DFT results

1. InTiSeBr5 (space group P2/m), (001) surface: the study of adsorption in HSE06+D4 (starting from r2SCAN+rVV10's structures) adsorption energy of H by HSE06+D4 -0.07 eV